tetragonal Mg2Zn2Al in P4/mbm, #127, (100) surface, slab thickness = 16.5 Å by r2SCAN -> density of states within about 0.2 eV of the Fermi level 0.398 states/eV per atom
CoPt2Al4 in R-3m, (0001) surface, 6.8 Å film by r2SCAN+SOC (remark: doubtful: the average over energy may be far from the value at the Fermi level itself, and can even change the other way) -> density of states within about 0.2 eV of the Fermi level 0.205 states/eV per atom
orthorhombic Ca3Mg2In3 in Immm, #71, (010) surface, slab thickness = 4.9 Å by LDA (remark: doubtful) -> density of states within about 0.2 eV of the Fermi level 0.368 states/eV per atom
ZrRuFeSn in F-43m, (110) surface, 11.1 Å film by PBEsol -> density of states within about 0.2 eV of the Fermi level 0.728 states/eV per atom, spin polarisation near the Fermi level -45.58 %, largest spin moment on one atom 1.760 μB